Simulation summary

Formula & System & Functional & Remark & Result \\
\hline
a-In-Zn-O (cation ratio In:Zn = 1:3) & O atom (bonded to 1 In and 3 Zn at 1.99 to 2.17 Å), defect-free, quenched sample 3 & r2SCAN with semicore states & such values missed their lab check; a learned potential made the glass & quadrupole coupling C_Q of ¹⁷O -2.49 MHz \\
amorphous InGaZnO4 of low density (5.53 g/cm³) & O atom (bonded to 1 In, 1 Ga and 1 Zn; 3.38 Å from the defect) at interstitial H (charge +1; as a hydroxyl; nearest metals Ga at 2.3 Å, Zn at 2.6 Å, Zn at 2.7 Å, Ga at 2.9 Å and In at 3.1 Å) & DFT-r2SCAN & such values missed their lab check; a learned potential made the glass & quadrupole coupling C_Q of ¹⁷O 4.49 MHz; field-gradient asymmetry η 0.58 \\
a-InGaZnO (In:Ga:Zn = 4:2:3) & O atom (bonded to 1 In and 2 Ga; 2.94 Å from the defect) at an O vacancy holding one H (charge -1; as H on metal; the missing O was bonded to 2 In and 2 Zn; nearest metals In at 2.1 Å, Zn at 2.2 Å, Zn at 2.3 Å, In at 2.4 Å and In at 2.8 Å) & HSE06 on r2SCAN geometries & such values missed their lab check; a learned potential made the glass; it may ionize in a larger cell; metals trap two of the electrons, and in HSE06 such forms are almost never as stable as charge +1 & quadrupole coupling C_Q of ¹⁷O 6.35 MHz \\
a-In-Ga-O (cation ratio In:Ga = 1:1) & O atom (bonded to 1 In and 2 Ga at 1.85 to 2.23 Å), defect-free, quenched sample 3 & LAK on r2SCAN geometries & such values missed their lab check; a learned potential made the glass & quadrupole coupling C_Q of ¹⁷O 5.90 MHz \\
a-InGaZnO (In:Ga:Zn = 3:1:2) & O atom (bonded to 2 In and 2 Zn; to 3 In and 1 Zn without the defect; 2.55 Å from the defect) at interstitial H (charge -1; as H on metal; nearest metals In at 1.8 Å, In at 2.1 Å, Zn at 2.6 Å, Ga at 3.1 Å and In at 3.2 Å) & DFT-r2SCAN & such values missed their lab check; a learned potential made the glass; usually not the lowest form at this charge & quadrupole coupling C_Q of ¹⁷O -3.33 MHz; field-gradient asymmetry η 0.47 \\
a-In-Zn-O (cation ratio In:Zn = 5:1) & O atom (bonded to 3 In and 1 Zn; 2.79 Å from the defect) at an O vacancy (charge +2; the missing O was bonded to 3 In and 1 Zn; nearest metals Zn at 2.5 Å, In at 2.6 Å, In at 2.7 Å, In at 2.7 Å and In at 3.0 Å) & HSE06 on r2SCAN geometries & such values missed their lab check; a learned potential made the glass; the sign means little, as η is near 1 & quadrupole coupling C_Q of ¹⁷O -1.22 MHz \\
amorphous In-Ga-Zn oxide (In:Ga:Zn = 1:1:2) & O atom (bonded to 1 Ga and 3 Zn; 2.54 Å from the defect) at interstitial H (charge +1; as a hydroxyl; nearest metals Ga at 2.5 Å, Zn at 2.6 Å, Zn at 2.6 Å, Ga at 2.7 Å and In at 2.7 Å) & LAK on r2SCAN geometries & such values missed their lab check; a learned potential made the glass & quadrupole coupling C_Q of ¹⁷O -1.24 MHz \\
a-InGaZnO (In:Ga:Zn = 1:3:2) & O atom (bonded to 2 Ga and 1 Zn; 3.08 Å from the defect) at interstitial H (charge -1; as H on metal; nearest metals Ga at 1.6 Å, Ga at 2.4 Å, Zn at 2.4 Å, Ga at 2.8 Å and Zn at 2.9 Å) & HSE06 on r2SCAN geometries & such values missed their lab check; a learned potential made the glass; usually not the lowest form at this charge; includes a lasting rearrangement of the glass; the sign means little, as η is near 1 & quadrupole coupling C_Q of ¹⁷O -4.44 MHz \\
In$_{2}$O$_{3}$ with an amorphous structure & O atom (bonded to 3 In; 3.51 Å from the defect) at an O vacancy holding one H (charge -1; as H on metal; the missing O was bonded to 3 In; nearest metals In at 2.1 Å, In at 2.4 Å, In at 2.5 Å, In at 3.2 Å and In at 3.6 Å) & LAK on r2SCAN geometries & such values missed their lab check; a learned potential made the glass; it may ionize in a larger cell; metals trap two of the electrons, and in HSE06 such forms are almost never as stable as charge +1; includes a lasting rearrangement of the glass & quadrupole coupling C_Q of ¹⁷O 4.20 MHz \\
a-In-Ga-O (cation ratio In:Ga = 1:5) & O atom (bonded to 1 In and 2 Ga; 3.77 Å from the defect) at an O vacancy (charge +2; the missing O was bonded to 2 In and 2 Ga; nearest metals Ga at 2.0 Å, In at 2.4 Å, In at 3.0 Å, Ga at 3.1 Å and In at 3.3 Å) & DFT-r2SCAN & such values missed their lab check; a learned potential made the glass; includes a lasting rearrangement of the glass & quadrupole coupling C_Q of ¹⁷O 5.40 MHz; field-gradient asymmetry η 0.69 \\
a-In-Ga-O (cation ratio In:Ga = 3:1) & O atom (bonded to 4 In; 3.91 Å from the defect) at interstitial H (charge +1; as a hydroxyl; nearest metals Ga at 2.5 Å, In at 2.7 Å, Ga at 2.9 Å, Ga at 3.2 Å and In at 3.2 Å) & HSE06 on r2SCAN geometries & such values missed their lab check; a learned potential made the glass & quadrupole coupling C_Q of ¹⁷O 3.08 MHz \\
a-InGaZnO (In:Ga:Zn = 2:1:3) & O atom (bonded to 1 In and 3 Zn; 3.76 Å from the defect) at interstitial H (charge +1; as a hydroxyl; nearest metals Zn at 2.4 Å, Zn at 2.4 Å, In at 2.7 Å, In at 2.8 Å and In at 2.8 Å) & DFT-r2SCAN & such values missed their lab check; a learned potential made the glass & quadrupole coupling C_Q of ¹⁷O -2.11 MHz; field-gradient asymmetry η 0.07 \\
a-InGaZnO (In:Ga:Zn = 1:1:4) & O atom (bonded to 1 In and 3 Zn; 3.40 Å from the defect) at interstitial H (charge +1; as a hydroxyl; nearest metals Zn at 2.4 Å, Ga at 2.5 Å, Zn at 2.7 Å, Zn at 2.7 Å and Zn at 2.7 Å) & DFT-r2SCAN & such values missed their lab check; a learned potential made the glass; includes a lasting rearrangement of the glass & quadrupole coupling C_Q of ¹⁷O 3.44 MHz; field-gradient asymmetry η 0.44 \\
a-Ga-Zn-O (cation ratio Ga:Zn = 1:2) & O atom (bonded to 3 Ga and 1 Zn; 3.80 Å from the defect) at interstitial H (charge +1; as a hydroxyl; nearest metals Ga at 2.4 Å, Zn at 2.5 Å, Zn at 2.5 Å, Zn at 2.6 Å and Zn at 2.8 Å) & HSE06 on r2SCAN geometries & such values missed their lab check; a learned potential made the glass; includes a lasting rearrangement of the glass & quadrupole coupling C_Q of ¹⁷O 2.09 MHz \\
a-In-Ga-O (cation ratio In:Ga = 1:2) & O atom (bonded to 1 In and 3 Ga at 1.87 to 2.53 Å), defect-free, quenched sample 1 & r2SCAN with semicore states & such values missed their lab check; a learned potential made the glass & quadrupole coupling C_Q of ¹⁷O 4.09 MHz \\
a-InGaZnO (In:Ga:Zn = 3:1:1) & O atom (bonded to 2 In and 1 Ga at 1.83 to 2.18 Å), defect-free, quenched sample 2 & r2SCAN with semicore states & such values missed their lab check; a learned potential made the glass & quadrupole coupling C_Q of ¹⁷O 3.76 MHz \\